Computed values

LaSr₂SbO₆ (space group R3̄) was studied in r²SCAN, where its avg. on-site spring constant k of Sr equals 99 N/m, its avg. on-site spring constant k of La equals 230 N/m, its avg. on-site spring constant k of Sb equals 571 N/m and its avg. on-site spring constant k of O equals 166 N/m. Within r2SCAN+SOC, holes in AgZn2GaS4 (space group I-42m) is found to have a maximum power factor per unit relaxation time (PF/τ) at 300 K of 21 ×10¹⁰ W/(m K² s), a maximum power factor per unit relaxation time (PF/τ) at 600 K of 46 ×10¹⁰ W/(m K² s) and a maximum power factor per unit relaxation time (PF/τ) at 900 K of 59 ×10¹⁰ W/(m K² s).